First-principles data

Task: estimate the r2SCAN result for YScN2 (C2) (+1% (010) biaxial strain).
Answer: distance from yttrium to the furthest atom in its first coordination sphere 2.438 Å and lattice strain Δd/d0 of the (010) planes -0.471 %

Q: What does HSE06 give for Y2SnTe4 (Cm) (under 0.5 GPa pressure)?
A: The distance from yttrium to the furthest atom in its first coordination sphere is 3.154 Å and the volume change is -1.514 %.

Q: What does HSE06 give for Sr2YBiO2Te3 (Cm) (-2.4% (001) biaxial strain)?
A: The distance from yttrium to the furthest atom in its first coordination sphere is 2.028 Å and the lattice strain Δd/d0 of the (001) planes is 1.308 %.

Q: What does r2SCAN give for YNi2B2 (Fddd) (-2% uniaxial strain along [001])?
A: The distance from yttrium to the furthest atom in its first coordination sphere is 3.540 Å and the mean transverse normal strain is 0.823 %.

Task: estimate the HSE06 result for YHfNO2 (I212121) (under 10 GPa pressure).
Answer: distance from yttrium to the furthest atom in its first coordination sphere 2.339 Å and volume change -4.560 %